Calculated properties

Task: estimate the r2SCAN+U result for CrGe2O6 in Cmmm (remark: the magnetic order is undecided).
Answer: net magnetization 0.2 μB per atom